First-principles data

| Formula | Symmetry | Case | Functional | Remark | Result |
|---|---|---|---|---|---|
| orthorhombic Hf0.5Zr0.5O2 between W(001) electrodes with 6.0 more O per nm² | - | Zr atom (bonded to 6 O at 2.07 to 2.25 Å and 1 F at 2.13 Å; bonded to the added F; 2.8 Å into the orthorhombic Hf0.5Zr0.5O2 from the electrode's outer plane that the polarization points towards) at F on O's site (2.4 Å into the orthorhombic Hf0.5Zr0.5O2 from the electrode's outer plane that the polarization points towards) in a stack | r²SCAN | one small model of the interface; the stack has a lower, rebuilt form | ground-state QTAIM charge of Zr 2.58 e; core-hole-induced increase in on-site electron occupation for bands within about 1 eV of E$_F$ 0.81 |
| α-alumina | #167 | carbon substitutional on oxygen neighboring a zirconium substitutional on aluminum, charge -1, atom: Zr with 1 C at 1.96 Å and 5 O at 2.00 to 2.23 Å, part of the defect | r²SCAN | - | Zr Bader charge q (ground state) 2.33 e |
| HfZrO$_4$ (HZO) | #7 | lanthanum substitutional on hafnium neighboring an yttrium substitutional on hafnium, polar orthorhombic phase, Hf and Zr in alternate (001) planes, charge 0, atom: Zr with 7 O at 2.04 to 2.51 Å, 3.7 Å from the defect | r²SCAN | - | Zr Bader charge q (ground state) 2.65 e; defect-induced change in the Bader charge on zirconium -0.02 e |
| buckled-dimer Si$_{0.5}$Ge$_{0.5}$(100)p(2×2) surface without adsorbates | - | Zr atom (bonded to 4 Cl, and to 2 Ge of the surface) of intact adsorbed ZrCl4, adsorption density 0.82 nm⁻² | r2SCAN on r2SCAN+rVV10 geometries | one random arrangement of the alloy | ground-state QTAIM charge of Zr 2.20 e |